- hexagonal Hf6NiBi2 in P-62m, No. 189: r2SCAN volume 21.3 Å³ per atom
- orthorhombic CsY3O5 in Pnma, No. 62: HSE06 volume 17.6 Å³ per atom
- Mo2BC in Cmcm: r2SCAN, harmonic lowest optical phonon at Γ (negative if imaginary) by r2SCAN 148 cm⁻¹, highest phonon at Γ without the LO shift by r2SCAN 762 cm⁻¹, lowest phonon among the waves that double the cell (negative if imaginary) by r2SCAN 83 cm⁻¹, most imaginary phonon (negative, or 0 if there is none) by r2SCAN 0 cm⁻¹, top of the phonon spectrum by r2SCAN 771 cm⁻¹, mean phonon frequency by r2SCAN 390 cm⁻¹
- tetragonal Ta8Ir in I4/mmm, No. 139, (301) surface plane: r2SCAN+rVV10 work function 4.82 eV
- tetragonal MgAl2SiN4 in I-42m, No. 121, (103) surface plane: r2SCAN surface energy 2.90 J/m²
- hexagonal Ti3AlC2 (titanium aluminum carbide 312) in P63/mmc, No. 194: first-order quasi-harmonic phonons in HSE06 (with r2SCAN's k-mesh correction) volume at 300 K with vibrations by HSE06 12.62 Å³ per atom, share of the positive part of the expansion at 300 K that modes with a negative Grüneisen parameter cancel, by HSE06 0.00 %
- Ca2Rh12Sb7 in P-6, (10-10) surface: RPBE (remark: on the Rh2Sb side of (10−10), nearest to Rh) barrier to splitting gaseous H2 in RPBE 0.02 eV
- Cd3BeSe4 in P-43m, (331) surface: r2SCAN+rVV10 surface energy 0.63 J/m²
- tetragonal SrIr2Si2 in I4/mmm, No. 139, gap: HSE06: Meep, on r2SCAN mask's difference in best focus between two pitches 6.0 nm, contrast of the mask's dense lines 98.6 %
- LiGaGe-type lithium zinc antimonide: HSE06 theoretical least direct gap 1.06 eV
- Ta5V in Cmmm, wavelength: 555, thickness: 200: PBEsol least plasma energy over polarisations 7.06 eV, ratio of the second-greatest to the greatest of the three principal plasma energies 0.86, reflectance at 555 nm 47 %, plasmonic quality −ε1/ε2 at 555 nm 0.00, lightness L* 75, redness a* 1
- Sr4CaTe5 in I4/m: r2SCAN+rVV10 net moment 0.00 μB per atom
- hexagonal KTa3S6 in P-62m, No. 189: r2SCAN, for the best-conducting or the mean polarisation photon energy at which transitions between bands give an ε2 of 1 for the best-conducting or the mean polarisation 2.45 eV, energy of the lowest plasmon for the best-conducting or the mean polarisation 1.10 eV
- rhombohedral Sr4Te3 in R-3m, No. 166: r2SCAN energy of formation -1.70 eV per atom
- CuMg2GaS4 in Pmn21: r2SCAN+rVV10 volume 20.4 Å³ per atom
- Ag3AsS4 in Pmn21: HSE06 theoretical least direct gap 1.73 eV, theoretical band gap with spin-orbit coupling 1.70 eV
- orthorhombic Hf3CSb in Cmcm, No. 63: r2SCAN phonon-limited resistivity at 300 K along the best direction in r2SCAN 23.56 μΩ cm, ratio of the highest to the lowest resistivity by direction in r2SCAN 2.84, phonon-limited resistivity at 77 K by Ziman's formula in r2SCAN 6.09 μΩ cm, rise of the phonon-limited resistivity with temperature at 300 K in r2SCAN 0.378 % per K, Drude lifetime of the electrons at 300 K in r2SCAN 11.2 fs, plasma energy in r2SCAN 3.42 eV
- monoclinic Nb2S in C2/m, No. 12: anisotropic Eliashberg theory in r2SCAN superconducting temperature by anisotropic Eliashberg theory in r2SCAN, with any correction for spin-orbit coupling 3.9 K
- langasite Ba3Fe3TaSi2O14: HSE06 theoretical least direct gap 4.30 eV
- SrPdGa3 in Cmcm: r2SCAN density 6.65 g/cm³, energy above competing phases -30 meV/atom, cohesive energy 3.54 eV/atom, states at Fermi level 0.27 per eV per atom
- 1T-tin diselenide: r2SCAN+rVV10 bulk modulus 33 GPa
- double perovskite tricalcium tungstate, (10-1) surface plane: r2SCAN surface energy 1.15 J/m²
- hexagonal ditungsten trinitride: vdW-DF-cx volume 11.2 Å³ per atom
- hexagonal Sc2O2S (scandium oxysulfide) in P63/mmc, No. 194, wavelength: 589: HSE06 with independent particles, at 589 nm refractive index at 589 nm, if that lies below the direct gap, on HSE06's bands 2.34, birefringence at 589 nm, if that lies below the direct gap, on HSE06's bands 0.032
- Li2SnSe3 in Cc: r2SCAN+rVV10 density 4.05 g/cm³, energy above competing phases -7 meV/atom, cohesive energy 3.42 eV/atom [expt.: Li2SnSe3 (monoclinic): density 4.078 g/cm³ (single crystal, calculated from X-ray cell)]
- orthorhombic Ca3Ge2O7 in Cmc21, No. 36, temperature: 300, grain: 20: PBEsol lattice thermal conductivity in its best direction at 300 K by the Boltzmann equation in PBEsol 5.07 W/(m K), mean lattice thermal conductivity with one isotope of each element at 300 K by the Boltzmann equation in PBEsol 4.81 W/(m K), share of the heat-carrying phonons' scattering that is by four-phonon collisions at 300 K by the Boltzmann equation in PBEsol 6.5 %, free path beyond which half of the heat is carried at 300 K by the Boltzmann equation in PBEsol 38.7 nm, lattice thermal conductivity along a at 300 K by the Boltzmann equation in PBEsol 4.58 W/(m K), lattice thermal conductivity along b at 300 K by the Boltzmann equation in PBEsol 4.72 W/(m K)
- tetragonal Ba4ZrTi3O12 in I4mm, No. 107: MPB, on r2SCAN with the gap of HSE06 least pitch of two waveguides at 633 nm 884 nm
- tetragonal ScWC2 in I41/amd, No. 141: r2SCAN density 9.58 g/cm³, energy above competing phases 39 meV/atom, cohesive energy 7.24 eV/atom, states at Fermi level 0.23 per eV per atom
- tetragonal Tl2MgCl4 in I4/mmm, No. 139: r2SCAN volume 27.9 Å³ per atom
- cubic YbF2 (ytterbium(II) fluoride) in Fm-3m, No. 225: r2SCAN free path beyond which half of the heat is carried at 300 K by the Boltzmann equation in r2SCAN 11.8 nm, share of the heat-carrying phonons' scattering that is by four-phonon collisions at 300 K by the Boltzmann equation in r2SCAN 8.1 %
- orthorhombic LaIrCu in Imma, No. 74: r2SCAN resistivity at 300 K of a square wire 8 nm wide in r2SCAN 61.8 μΩ cm
- tetragonal Ti4Cd3 in I4/mmm, No. 139: r2SCAN density 6.78 g/cm³, energy above competing phases 2 meV/atom, cohesive energy 3.21 eV/atom, states at Fermi level 0.58 per eV per atom